Computed values

We ran PBEsol against the same mixture on Ni3In2Se2 (R-3m) (compare: mixture) and found that its E(compound) − E(competing-phase mixture) in PBEsol is -76 meV per atom.

When ScTiPt2 (Fm-3m) (compare: mixture) is calculated with PBEsol against the same mixture, the E(compound) − E(competing-phase mixture) in PBEsol is 119 meV per atom.

We ran PBEsol against the same mixture on Li2Sn5 (P4/mbm) (compare: mixture) and found that its E(compound) − E(competing-phase mixture) in PBEsol is -19 meV per atom.

We ran PBEsol against the same mixture on BaMo3Te3 (P63/m) (compare: mixture) and found that its E(compound) − E(competing-phase mixture) in PBEsol is 49 meV per atom.

We ran PBEsol against the same mixture on MgTiO(PO4)F (P212121) (compare: mixture) and found that its E(compound) − E(competing-phase mixture) in PBEsol is 70 meV per atom.

We ran PBEsol against the same mixture on NiCu5Al6 (P-3m1) (compare: mixture) and found that its E(compound) − E(competing-phase mixture) in PBEsol is 51 meV per atom.

When PtO (P42/mmc) (compare: mixture) is calculated with PBEsol against the same mixture, the E(compound) − E(competing-phase mixture) in PBEsol is 174 meV per atom.

When SrPd2Ga2 (I4/mmm) (compare: mixture) is calculated with PBEsol against the same mixture, the E(compound) − E(competing-phase mixture) in PBEsol is 38 meV per atom.

We ran PBEsol against the same mixture on K2CuAuI4 (Fmm2) (compare: mixture) and found that its E(compound) − E(competing-phase mixture) in PBEsol is 68 meV per atom.

We ran PBEsol against the same mixture on LuCu3(BO3)2 (R-3) (compare: mixture) and found that its E(compound) − E(competing-phase mixture) in PBEsol is 175 meV per atom.

We ran PBEsol against the same mixture on CaF2-type PtGa2 (compare: mixture) and found that its E(compound) − E(competing-phase mixture) in PBEsol is -11 meV per atom.

We ran PBEsol against the same mixture on Heusler LuCu2In (Fm-3m) (compare: mixture) and found that its E(compound) − E(competing-phase mixture) in PBEsol is 36 meV per atom.